DFT (r2SCAN) run on trigonal ordered Ge0.5Si0.5O2 (P3121) finished: E_f = -2.38 eV/atom
r2SCAN+rVV10 run on triclinic As2CO5 (P1) finished: E_f = -1.27 eV/atom